| Crystal | Symmetry | Case | Theory | Remark | Result |
|---|---|---|---|---|---|
| Ca₂PdAu | #123 | - | DFT (PBEsol) | - | electronic DOS in a window of about ±0.4 eV centered on the Fermi energy 0.441 states/eV per atom |
| Rh₂CuGe | #225 | - | DFT-LDA | - | electronic DOS in a window of about ±0.4 eV centered on the Fermi energy 0.439 states/eV per atom |
| SnSi3 | P3m1 | Sb substituting for Si (site 3 of 9), 1 in 27 | DFT (PBEsol) | - | electronic DOS in a window of about ±0.4 eV centered on the Fermi energy 0.189 states/eV per atom |
| Ba₂Pd₆GeAs | #166 | neutral V_{Ba} center, 30-atom cell | HSE06 hybrid DFT | - | electronic DOS in a window of about ±0.4 eV centered on the Fermi energy 0.262 states/eV per atom |
| Y3Zr3TaN8 | R-3m | Nb substituting for Zr, 1 in 12 | SG4 | - | electronic DOS in a window of about ±0.4 eV centered on the Fermi energy 0.172 states/eV per atom |
| LuAuIn | P31m | - | DFT (PBEsol) | - | electronic DOS in a window of about ±0.4 eV centered on the Fermi energy 0.323 states/eV per atom |
| YPtAs | #194 | neutral As_{Pt} center, 36-atom cell | r2SCAN meta-GGA | - | electronic DOS in a window of about ±0.4 eV centered on the Fermi energy 0.293 states/eV per atom |
| HfTiMnRh | #99 | - | HISS | - | electronic DOS in a window of about ±0.4 eV centered on the Fermi energy 0.176 states/eV per atom |
| Nb₂Si₃C₅ | #156 | Sb_{Si} center (site 3 of 3), 8.33% Sb | HSE06 hybrid DFT | - | electronic DOS in a window of about ±0.4 eV centered on the Fermi energy 0.248 states/eV per atom |
| YFeCo₃B | #191 | O_{B} center, 1 in 6 | HSE06 hybrid DFT | - | electronic DOS in a window of about ±0.4 eV centered on the Fermi energy 0.234 states/eV per atom; DOS spin polarization near EF 10.91 %; M_tot per cell 39.01 μB; max. atomic spin moment ms 3.174 μB |
| La3SnO2 | I4/mmm | neutral La vacancy (4-fold site), 30-atom cell | r2SCAN+SOC | - | electronic DOS in a window of about ±0.4 eV centered on the Fermi energy 0.238 states/eV per atom |
| V₂Pt₉Au | #123 | Co_{Pt} center (site 4 of 4), 1 in 18 | DFT (PBEsol) | - | electronic DOS in a window of about ±0.4 eV centered on the Fermi energy 0.997 states/eV per atom; DOS spin polarization near EF -2.63 %; max. atomic spin moment ms 1.429 μB |
| Pt2SSe2Te | Pm | neutral Se interstitial, 24-atom cell | optB88-vdW | - | electronic DOS in a window of about ±0.4 eV centered on the Fermi energy 0.276 states/eV per atom |
| Sr₂FeNiO₆ | #225 | - | DFT-LDA | - | electronic DOS in a window of about ±0.4 eV centered on the Fermi energy 0.633 states/eV per atom; max. atomic spin moment ms 2.438 μB |
| ZrNiSi | #62 | neutral Pᵢ center, 24-atom cell | DFT-LDA | - | electronic DOS in a window of about ±0.4 eV centered on the Fermi energy 0.502 states/eV per atom |
| Ti₅MoSe₈ | #6 | middle pair | r2SCAN meta-GGA | - | electronic DOS in a window of about ±0.4 eV centered on the Fermi energy 0.551 states/eV per atom; E_int of the pair (< 0 for attraction) -0.050 eV |
| Sc₃Co₂In₄ | #174 | neutral Co_{Sc} center, 27-atom cell | HISS | - | electronic DOS in a window of about ±0.4 eV centered on the Fermi energy 0.281 states/eV per atom; DOS spin polarization near EF 0.92 %; M_tot per cell 7.974 μB; max. atomic spin moment ms 1.970 μB |
| Zr₃IrRhAuZn₃ | #143 | - | HSEsol | - | electronic DOS in a window of about ±0.4 eV centered on the Fermi energy 0.503 states/eV per atom |
| γ′-TaCo₃ | - | In_{Co} center, 1 in 24 | DFT-LDA | - | electronic DOS in a window of about ±0.4 eV centered on the Fermi energy 1.044 states/eV per atom |
| Ta₄Al₅ | #139 | Sn_{Al} center (next to 8 Al and 4 Ta), 1 in 15 | DFT (PBEsol) | - | electronic DOS in a window of about ±0.4 eV centered on the Fermi energy 0.458 states/eV per atom |
| TaNbFe₂B₂ | #38 | neutral V_{B} center (site 1 of 2), 30-atom cell | HISS | - | electronic DOS in a window of about ±0.4 eV centered on the Fermi energy 0.246 states/eV per atom; DOS spin polarization near EF -17.45 %; M_tot per cell 24.3 μB; max. atomic spin moment ms 3.057 μB |
| ZrTiN | C2/m | neutral N vacancy, 36-atom cell | HSE03 | - | electronic DOS in a window of about ±0.4 eV centered on the Fermi energy 0.563 states/eV per atom |
| InCoF6 | R-3 | neutral Co vacancy, 32-atom cell | r2SCAN meta-GGA | doubtful: the cells may differ in a second way, such as a distortion that only some of them made, so their differences needn't come from the stated change | electronic DOS in a window of about ±0.4 eV centered on the Fermi energy 0.544 states/eV per atom |
| C15 ZrMo₂ | #227 | - | DFT-LDA | - | electronic DOS in a window of about ±0.4 eV centered on the Fermi energy 0.651 states/eV per atom |